Calculated properties

cleavage of hydrogen from surface-bound CH2C, with CHC and H both staying adsorbed, on tetragonal MoSi2(112) terminated by silicon; rev-vdW-DF2; C–H distance in the transition state, breaking bond 1.77 angstrom; magnitude of the TS imaginary frequency with the slab atoms held fixed 753 1/cm; Bader charge on the adsorbate in the transition state (net) -2.12 e; ΔE_ZPE‡ for the forward reaction -0.17 eV
monoclinic ordered Ga0.125Al0.875N [Cm], Pt-on-Al substitution (PtAl), an ordered alloy, on the 2a site with 4 N neighbours at a mean 1.90 Å; r2SCAN with HSE06 band edges (remark: such peaks were too low in GaN); free-to-bound emission peak (radiative hole capture, initial q = -1) 2.14 eV
amorphous TiO2 surface bearing 4.1 OH groups per nm², reaction O-H* + Mo(PhEt)2 → O-Mo(PhEt)(PhEt·H)* (Mo(PhEt)2 = bis(ethylbenzene)molybdenum), 1.46 nm² cell; HSE06-D3(BJ)//r2SCAN+rVV10 (remark: r2SCAN+rVV10 missed its lab check on barriers; a lower path may exist; a spin crossing wasn't calculated; a structure isn't fully relaxed; its electronic state is in doubt; one patch of a glass that a learned potential made; the path was followed in a higher electronic state); energy of the transition state with respect to the separated reactants -0.05 eV
low-density a-InGaZnO4 (ρ = 4.75 g/cm³), Zn atom (bonded to 4 O; 3.39 Å from the defect) at interstitial H (charge +1; as a hydroxyl; nearest metals Zn at 2.4 Å, Zn at 2.4 Å, Ga at 2.7 Å, In at 2.9 Å and Zn at 3.4 Å); LAK on r2SCAN geometries (remark: such values missed their lab check; a learned potential made the glass; the sign means little, as η is near 1); ⁶⁷Zn NQCC (C_Q) 34.1 MHz
amorphous oxide of In and Ga in the atomic ratio 1:2, Ga atom (with a share of the trapped electrons; neighbours O at 1.87, 1.87 and 1.89 Å; nearest metal In at 2.49 Å; 1.61 Å from the defect) at an O vacancy (charge 0; the missing O was bonded to 1 In and 2 Ga; nearest metals Ga at 1.6 Å, Ga at 1.8 Å, In at 2.2 Å, Ga at 3.2 Å and Ga at 3.5 Å); HSE06 on r2SCAN geometries (remark: such values missed their lab check; a learned potential made the glass; the sign means little, as η is near 1); ⁷¹Ga quadrupole coupling constant (C_Q) 17.1 MHz; electric field gradient asymmetry parameter 0.96
the Σ37 (743)[-111] symmetric tilt grain boundary in bcc Mo; r2SCAN (remark: not checked against measurements; may depend on the cell's size); W_sep 4.85 J/m2
H-covered Si(001)-2×1, strained by +1.5% in its plane, reaction H* + H* → H2(g) (recombinative desorption) at the two atoms of one dimer (Si-H and Si-H), 2.44 nm² cell; transition-state theory on HSE06-D3(BJ)//r2SCAN+rVV10 with a CCSD(T) cluster correction (remark: r2SCAN+rVV10 missed its lab check on barriers); log10[k(400 °C)/s⁻¹] -7.6; log10[k(600 °C)/s⁻¹] -2.8; log10[k(800 °C)/s⁻¹] 0.3; log10[k(1000 °C)/s⁻¹] 2.4
α-quartz SiO2 [P3_221], complex of a B-on-Si substitution and a F-on-O substitution (BSi–FO), charge -1, spin 1/2, about C1 symmetry, nucleus: Si with 3 O at 1.65 Å, with the most spin; HSE06 (remark: this charge is never the stable one); integrated spin magnetization in the atom's Voronoi volume 0.632 electrons; s contribution to the site's PAW-sphere spin magnetisation 0.164 electrons; p-projected spin magnetization within the atom's PAW sphere 0.158 electrons; d-projected spin magnetization within the atom's PAW sphere 0.013 electrons
β-Si3N4, Ti-on-Si substitution (TiSi), charge -1, spin 1/2, about Cs symmetry, nucleus: Ti with 4 N at 1.93 to 1.99 Å, part of the defect and with the most spin; HSE06 (remark: not checked against measurements); C_Q(⁴⁷Ti) 35.6 MHz; asymmetry parameter η 0.79
B2 AgY, r2SCAN structure; LAK + Boltzmann transport with a constant mean free path (remark: not checked against measurements); orbital magnetoresistance with the field perpendicular to the current (three-axis average, field × mean free path = 100 T nm) 0.64 %; orbital magnetoresistance with the field perpendicular to the current (three-axis average, field × mean free path = 1000 T nm) 19 %; orbital contribution to the longitudinal magnetoresistance at Bλ = 100 T nm, averaged over x, y and z 0.22 %; orbital contribution to the longitudinal magnetoresistance at Bλ = 1000 T nm, averaged over x, y and z 4.1 %
gaseous HNC, name: hydrogen isocyanide; ωB97M-V//ωB97X-D3(BJ); ionisation energy (vertical) 12.28 eV; adiabatic ionization energy 12.20 eV
adsorbed CH2NH on Co/Si-terminated CoSi(100); rev-vdW-DF2; change in zero-point vibrational energy (ZPVE) upon adsorption 0.1 eV; q_ads (Bader) -0.61 e; ΔWF on adsorption, 1.17 nm² per adsorbate -0.43 eV; wavenumber of the stiffest harmonic adsorbate mode 3348 1/cm
CHF3 adsorbed on fluorinated monoclinic HfO2(-111), with 18.3 F per nm², coverage 0.76 per nm², intact; RPBE-D3//r2SCAN+rVV10 (remark: not checked against measurements; the surface is metastable, as it has a lower form); E_ad (negative values indicate attraction to the surface) -0.03 eV
Mo-substitutional Ru in freestanding ML 2H-MoSe2; HSE06 (remark: a hybrid suits the metal reservoir poorly; not checked against measurements); E^f[D^0] with hcp Ru and bcc Mo as reservoirs 2.10 eV
natively oxidised tungsten (modelled by amorphous WO3 with 4.1 OH per square nanometre) against amorphous SiO2 with 4.1 OH per square nanometre, initial uptake of HfCl4 with no inhibitor, precursor at 10 Pa; transition-state theory on rev-vdW-DF2//r2SCAN+rVV10 (no better than guessing on published processes) (remark: this method missed its lab check on sticking probabilities; first steps on ideal surfaces, not a film's selectivity; one patch of a glass that a learned potential made; the slab has a lower form; this approach missed its lab check on selectivity); log₁₀ of the uptake selectivity ratio, oxidized W over SiO2, at 150 °C 0.1; log₁₀ of the uptake selectivity ratio, oxidized W over SiO2, at 250 °C 0.4; log₁₀ of the uptake selectivity ratio, oxidized W over SiO2, at 350 °C 0.9
an interstitial O2 molecule in amorphous In-Ga-Zn oxide (In:Ga:Zn = 5:1:6), at a site beside a void where it rests at charge 0 as a triplet O2 molecule, with O bonded to Zn at 2.41 Å, and O bonded to Zn at 2.44 Å, Zn at 2.47 Å; HSE06 (remark: a learned potential made the glass; not checked against measurements, and a related check on crystals missed; one site in one model); effective U of the defect 0.57 eV
orthorhombic LaLiGe2 [Pnma], r2SCAN structure, axes b < a < c; r2SCAN with spin–orbit coupling; ρ₀λ product along a (constant mean free path approximation) 58.9 ×10⁻¹⁶ Ω m²; product of bulk resistivity and electron mean free path for current along b, with constant mean free path 30.3 ×10⁻¹⁶ Ω m²; c-axis ρ₀λ figure of merit in the constant-mean-free-path approximation 75.4 ×10⁻¹⁶ Ω m²; resistivity × mean free path (constant MFP, based on direction-averaged conductivity) 47.4 ×10⁻¹⁶ Ω m²
reaction Ru(C6H6)(chd)* → Ru(C6H6)* + chd* on Ru(0001) precovered with 7.5 NH per nm², 1.59 nm² cell, chd: 1,3-cyclohexadiene; RPBE//rev-vdW-DF2 (remark: DFT didn't follow the whole path; the reactant is unbound in this method, so this means little); activation energy (E_a) relative to the adsorbed reactant state 2.79 eV
amorphous phase of In-Ga-Zn-O with 2:2:1 cation stoichiometry, O atom (bonded to 1 Ga and 2 Zn at 1.84 to 1.92 Å), defect-free, quenched sample 8; HSE06 on r2SCAN geometries (remark: such values missed their lab check; a learned potential made the glass); ¹⁷O quadrupole coupling constant (C_Q) 4.82 MHz
rutile TiO2 with 2 Al for Ti and 1 O vacancy in 16 formula units, lowest arrangement found, (110) film at -1% biaxial strain, space group Fmm2, the ideal rutile cell's axes a ≤ b; PBEsol on r2SCAN+rVV10 geometries (remark: not checked against measurements; the rutile cell can't hold a distortion that may lower it; for one orientation of the dopants); site-averaged aa component of the Al Born effective charge tensor 3.90 e; mean Born effective charge Z*_bb of Al 3.90 e; Born effective charge along c averaged over all Al ions 3.45 e; site-averaged aa component of the Ti Born effective charge tensor 5.45 e; mean Born effective charge Z*_bb of Ti 5.45 e; Born effective charge along c averaged over all Ti ions 7.06 e
D023 ZrAl3, D023 structure; TASK (remark: not checked against measurements); S_F, summed over both spins 15.6 Å⁻²; average Fermi velocity 8.23 ×10⁵ m/s; density of states at the Fermi level 0.220 states/(eV atom)
gas-phase reaction Zr(NEtMe)4 → Zr(NEtMe)3 + NEtMe; a collision-limit estimate on ωB97M(2)//PBE0-D3(BJ) (remark: not checked against measurements); upper limit of log10 k∞ (k∞ in s⁻¹) at 200 °C -20.8; upper limit of log10 k∞ (k∞ in s⁻¹) at 300 °C -13.6; upper limit of log10 k∞ (k∞ in s⁻¹) at 400 °C -8.5
tetragonal ZnIr2B2 [I4/mmm], r2SCAN structure; HSE06 + Boltzmann transport with a constant mean free path (remark: not checked against measurements); orbital magnetoresistance with the field perpendicular to the current (three-axis average, field × mean free path = 100 T nm) 3.9 %; orbital magnetoresistance with the field perpendicular to the current (three-axis average, field × mean free path = 1000 T nm) 110 %; orbital contribution to the longitudinal magnetoresistance at Bλ = 100 T nm, averaged over x, y and z 1.9 %; orbital contribution to the longitudinal magnetoresistance at Bλ = 1000 T nm, averaged over x, y and z 20 %
product complex for the gas-phase ligand-exchange reaction Al(CH3)2Cl + SiH2Cl2 → AlH(CH3)Cl + SiHCl2CH3, singlet; PBE0-D3(BJ)//ωB97X-D3(BJ) (remark: not checked against measurements); enthalpy minus the summed enthalpies of the isolated reactants, all at 298 K -50.7 kJ mol⁻¹